DFT results

MACE-MPA-0 (machine-learned potential) predicts that GeC₂O₆ (space group C222) has a highest zone-centre vibration of the computed cell of 1123 cm⁻¹.

PET-OMat-S (machine-learned potential) gives SiGe (space group Cmc2₁) a highest zone-centre vibration of the computed cell of 397.5 cm⁻¹ and an energy of mixing from Ge and Si in the P63/mmc structure of 26.42 meV/atom.

PBEsol gives Cs₂TeSe₄ (space group C2/m) a highest zone-centre vibration of the computed cell of 251.3 cm⁻¹.

PBE predicts that Ga₂Al₂SbAs₃ (space group R3m) has a highest zone-centre vibration of the computed cell of 352.4 cm⁻¹.